DFT results

weberite-type TaLa3O7 (space group Cmcm), (101) facet, terminated by a half layer of O over O and O | r2SCAN | occupied surface-state energy relative to the VBM: 0.14 eV | mean of the two principal surface stresses (tension positive): 1.2 N/m
monoclinic yttrium oxide (space group C2/m), (100) facet, terminated by a half layer of O over YO, from the bulk band edges | HSE06 | ionization energy: 7.21 eV
yttrium oxyfluoride (space group P21/c), (11-1) facet, terminated by F over O, from the bulk band edges | r2SCAN | ionization energy: 6.56 eV
Ruddlesden–Popper Sn2Ba3O7, K substitutional on Ba (K_Ba), 4e position (0, 0, 0.19), grown under conditions most conducive to this defect | r2SCAN with HSE06 band edges (remark: further charges may be stable) | energy of defect formation with the Fermi level at the gap centre: 0.33 eV